Formula  Symmetry  System  Functional  Remark  ΔE_sub [eV]
Ge₇Sn₅  P3  substitutional As impurity at the Ge site (As(Ge)) (next to 4 Sn), on 1 of 21 sublattice sites  HSE06  -  0.06
Mg3CdSn2O8  Imm2  Cl substituting for O (next to 1 Cd, 2 Mg and 1 Sn), 1 in 16  PBEsol+D3  doubtful: it includes the strain energy of another functional's geometry  2.45